Computed values

At the HSE06 on r2SCAN geometries level, a Ga atom (bonded to 4 O; 3.48 Å from the defect) at an O vacancy (charge +2; the missing O was bonded to 1 In, 2 Ga and 1 Zn; nearest metals Ga at 2.2 Å, Ga at 2.2 Å, In at 2.3 Å, Zn at 2.7 Å and In at 3.3 Å) in amorphous InGaZnO4 (remark: such values missed their lab check; a learned potential made the glass; the sign means little, as η is near 1) shows a ⁷¹Ga QCC (C_Q) of 14.7 MHz.